DFT results

Calculations on Au2AlBO4 (I-4) with RPA@r²SCAN yield a ΔEf of -1.53 eV atom⁻¹.